Simulation summary

- berndtite (tin(IV) sulfide) (space group P-3m1), freestanding sheet, 5-layer slab: PBEsol+D3(BJ) reciprocal of the direction-averaged inverse hole effective mass 2.656 m_e
- Sn4GeSSe9 (space group Cm): r2SCAN+D3(BJ) reciprocal of the direction-averaged inverse hole effective mass 0.415 m_e
- Ge2Mg2SeS2Te (space group Cm): r²SCAN reciprocal of the direction-averaged inverse hole effective mass 0.306 m_e, median energy of optical transitions 3.489 eV, mixing enthalpy with respect to Cm Ge2Mg2S3Te and Cm Ge2Mg2Se3Te 6.608 meV/atom
- In2GaAlTe4 (space group C2): r²SCAN reciprocal of the direction-averaged inverse hole effective mass 0.654 m_e
- Ga2InSc6Al3N12 (space group P-1): r²SCAN reciprocal of the direction-averaged inverse hole effective mass 0.651 m_e, mixing enthalpy with respect to P2/m AlSc2InN4 and P2/m AlSc2GaN4 7.138 meV/atom
- GaInRb2As2O (space group Cm): GGA-PBEsol (remark: doubtful) reciprocal of the direction-averaged inverse hole effective mass 0.326 m_e
- WCaBaO3F4 (space group Cc): GGA-PBEsol (remark: doubtful) reciprocal of the direction-averaged inverse hole effective mass 5.636 m_e
- SrZnO2 (space group R-3m): r²SCAN reciprocal of the direction-averaged inverse hole effective mass 1.381 m_e
- Al2GaAs3 (space group Pmn2_1): TASK reciprocal of the direction-averaged inverse hole effective mass 0.286 m_e
- BaSrAs4F16 (space group C2/m): rev-vdW-DF2 reciprocal of the direction-averaged inverse hole effective mass 4.805 m_e
- Mg2CdZn2Se5 (space group Imm2): r²SCAN reciprocal of the direction-averaged inverse hole effective mass 0.572 m_e
- AgCu3Cs4O4 (space group Fmm2): LDA (remark: doubtful) reciprocal of the direction-averaged inverse hole effective mass 3.192 m_e
- chalcopyrite cadmium silicon arsenide: LDA reciprocal of the direction-averaged inverse hole effective mass 0.081 m_e
- BeCsBr3 (space group Cmc2_1): r²SCAN reciprocal of the direction-averaged inverse hole effective mass 1.724 m_e
- gold monoiodide (space group C2/m), freestanding sheet, 2-layer slab: MS0 (remark: doubtful) reciprocal of the direction-averaged inverse hole effective mass 0.275 m_e
- Zn2CdSTeSe (space group I2_12_12_1): r²SCAN reciprocal of the direction-averaged inverse hole effective mass 0.415 m_e, mixing enthalpy with respect to C222 CdZn2STe2 and C222 CdZn2SSe2 10.92 meV/atom